A Cr_Al center in 2H-aluminium nitride (charge +2, spin 1/2, about Cs symmetry, nucleus: Cr with 4 N at 1.79 to 1.81 Å, part of the defect and with the most spin) was studied in HSE06 (remark: transition-metal guests' couplings missed their lab check; the orbital term is left out, and may be large), where its isotropic component of the chromium-53 hyperfine tensor equals 18.6 MHz and its ⁵³Cr dipolar hyperfine coupling A_dip (A∥ = A_iso + 2A_dip) equals 25.0 MHz. Cr on La's site in hexagonal La2O3 (space group P-3m1) (charge 0, spin 3/2, about Cs symmetry, nucleus: Cr with 4 O at 1.86 to 1.94 Å, part of the defect and with the most spin) was studied in PBEsol on HSE06 geometries (remark: transition-metal guests' couplings missed their lab check; the orbital term is left out, and may be large), where its isotropic component of the chromium-53 hyperfine tensor equals 24.5 MHz and its ⁵³Cr dipolar hyperfine coupling A_dip (A∥ = A_iso + 2A_dip) equals 1.04 MHz.